According to rVV10, Re2MoS5Te (Cm) (remark: doubtful: the cell and its end members may not have kept one structure) has a mixing energy relative to Mo₃S₅Te and Re₃S₅Te in the Cm structure of 4.951 meV per atom.